Q: What does HSE06 give for Li-aegirine (LiFeSi$_{2}$O$_{6}$) (C2/c)?
A: The formation energy is -2.54 eV per atom.